{"formula": "Ga2RuZn", "sg": "Fm-3m", "xc": "DFT-r2SCAN", "calculated density [g cm⁻³]": 9.01, "cohesive energy E_c [eV/atom]": 3.33, "N(E_F) [per eV per atom]": 0.576}
{"formula": "Al17P17Si2", "sg": "R3m", "xc": "DFT-r2SCAN", "calculated density [g cm⁻³]": 2.33, "cohesive energy E_c [eV/atom]": 4.22}
{"formula": "BiPr4Pt2Y", "sg": "I4/mcm", "xc": "DFT-r2SCAN", "calculated density [g cm⁻³]": 9.01, "N(E_F) [per eV per atom]": 1.016}
{"formula": "F2Li2Mg3N5O3Ti5", "sg": "P4/mmm", "xc": "r²SCAN+rVV10", "calculated density [g cm⁻³]": 4.36, "energy above the lowest-energy combination of other phases [meV/atom]": 53, "cohesive energy E_c [eV/atom]": 5.89, "N(E_F) [per eV per atom]": 0.20}
{"formula": "CaHg2Te", "sg": "P4/mmm", "xc": "r²SCAN+rVV10", "calculated density [g cm⁻³]": 7.34, "energy above the lowest-energy combination of other phases [meV/atom]": 285, "cohesive energy E_c [eV/atom]": 2.23, "N(E_F) [per eV per atom]": 0.18}
{"formula": "Mo2SiTc", "sg": "P4_2/mmc", "xc": "r²SCAN+rVV10", "calculated density [g cm⁻³]": 9.28, "energy above the lowest-energy combination of other phases [meV/atom]": 44, "cohesive energy E_c [eV/atom]": 6.14, "N(E_F) [per eV per atom]": 0.55}
{"formula": "NaLaTa2O7", "sg": "Imma", "xc": "DFT-PBEsol", "calculated density [g cm⁻³]": 7.26, "energy above the lowest-energy combination of other phases [meV/atom]": 36}
{"formula": "Ce7O24Pa2Pt2Y2", "sg": "Immm", "xc": "DFT-r2SCAN", "calculated density [g cm⁻³]": 8.18, "energy above the lowest-energy combination of other phases [meV/atom]": 36, "cohesive energy E_c [eV/atom]": 6.90}